Computed values

We ran DFT-r2SCAN on a Si-on-Sb substitution (Si_Sb) (next to 1 B) in monoclinic In3B2AlSb6 (P2) (1/12 substitution) and found that its energy of substitution is 0.60 eV. We ran DFT-r2SCAN on rock-salt NaH (001) (7.2-Å-thick slab) and found that its CBM depth below vacuum is 0.60 eV. When Ta3Nb3Fe7 (R3m) is calculated with DFT-PBE, the magnetic moment is 0.67 Bohr magnetons per atom. When a neutral Sb vacancy (site 1 of 2) in In2PSb (R3m) (32-atom cell, from the pure elements) is calculated with DFT-PBEsol, the defect formation energy is 1.63 eV. We ran DFT-PBEsol on orthorhombic ordered Mg0.5Cd0.5F2 (100) (Cmmm) (3.5-Å-thick slab) and found that its calculated Eg^dir is 2.956 eV. Measurements on bulk ZrO2 (tetragonal, P42/nmc) find a band gap of 5.8 eV. We ran HSE06@PBE on tetragonal ZrO2 (100) (5.4-Å-thick slab) and found that its calculated energy band gap is 4.41 eV. We ran DFT-PBE on a neutral Sn antisite on the Zr site (Sn_Zr) (site 2 of 2) in tetragonal Ca3Zr3Sn2C2 (P-4m2) (30-atom host supercell, chemical potentials taken from the elemental phases) (remark: doubtful: it includes the strain energy of another functional's geometry) and found that its defect formation energy is 2.13 eV. When rhombohedral Li2Zn2PAs (R3m) (biaxially strained by +1.2% in the (0001) plane ({111} in cubic notation)) is calculated with DFT-PBE, the a-axis lattice constant is 4.196 Å and the unit-cell parameter c is 20.20 Å. We ran optB86b-vdW on a neutral Pb interstitial in PbCdTe2 (R-3m) (28-atom cell) (remark: doubtful) and found that its density of states N(E) averaged over approximately EF ± 0.4 eV is 0.235 states/eV per atom. When a sheet of BiSbTe3 (C2/m) (1 layer) is calculated with PBE+D3(BJ), the conduction-band effective mass is 0.10 m0. When a Ga-on-In substitution (Ga_In) (7-fold site) in cubic Pt3In7 (Im-3m) (Ga doping level: 3.57%) is calculated with DFT-r2SCAN, the density of states N(E) averaged over approximately EF ± 0.4 eV is 0.256 states/eV per atom. When a two-dimensional crystal of rhombohedral GeSb2SeTe3 (R3m) (number of layers: 2) is calculated with rVV10, the nearest-neighbor distance averaged over all atoms is 2.971 Å, the distance between the outermost atomic planes is 25.10 Å and the average layer-to-layer distance is 13.91 Å. In the lab, bulk PbO (tetragonal, P4/nmm) shows a band gap of 1.9 eV (indirect). When a two-dimensional crystal of orthorhombic PbO (Pmn2_1) (number of layers: 4) is calculated with HSE06@PBE, the calculated energy band gap is 2.72 eV. We ran DFT-PBEsol on monoclinic ordered Sn0.25Ge0.75O2 (P2) and found that its mean clamped-ion dielectric constant is 4.671 and its isotropically averaged refractive index n(λ → ∞) is 2.161. We ran DFT-PBE on Zr4O4TeS3 (R3) and found that its conduction-band effective mass is 0.90 m0. We ran DFT-PBE on the (100) surface of FeCoNi (I4mm) (6.2 Å film) and found that its workfunction is 4.34 eV. When monoclinic Sn4S6TeSe (Pm) is calculated with DFT-r2SCAN (remark: doubtful: it includes the strain energy of another functional's geometry), the formation energy per atom is -0.41 eV per atom. When tetragonal Cd3S2Te (I-4m2) is calculated with MACE-MPA-0 (machine-learned potential), the average volume per atom is 29.4 Å³/atom. We ran DFT (LDA) on cubic Al2Ru (Fm-3m) and found that its density of states N(E) averaged over approximately EF ± 0.2 eV is 0.397 states/eV per atom and its mean carrier speed at the Fermi energy is 7.840 10⁵ m/s. As measured, the (111) surface of Cu (Fm-3m) has a work function of 4.85 eV ((111) face). When fcc Cu (111) (10.3-Å-thick slab) is calculated with BLYP, the workfunction is 4.52 eV. We ran DFT-PBEsol on a neutral vacancy on the Mg sublattice (V_Mg) (site 2 of 3) in monoclinic ordered Mg0.5Zn0.5O (Cm) (36-atom host supercell, chemical potentials taken from the elemental phases) (remark: doubtful: it includes the strain energy of another functional's geometry) and found that its defect formation energy is 8.38 eV. We ran optB88-vdW on rock-salt MnO (001) (6.5-Å-thick slab) (remark: not the ground state) and found that its density of states N(E) averaged over approximately EF ± 0.2 eV is 0.359 states/eV per atom, its electron spin polarization in an energy window around EF is 13.67 % and its largest atomic spin magnetic moment is 4.557 μ_B. We ran DFT (LDA) on a neutral vacancy on the Sb sublattice (V_Sb) (next to 4 Ga) in trigonal InGa2AsSb2 (P3m1) (supercell of 24 atoms) and found that its calculated energy separation between the highest filled and lowest empty states is 0.000 eV. We ran DFT-PBE on rock-salt ZrC (Fm-3m) and found that its density of states N(E) averaged over approximately EF ± 0.2 eV is 0.151 states/eV per atom and its mean carrier speed at the Fermi energy is 5.640 10⁵ m/s.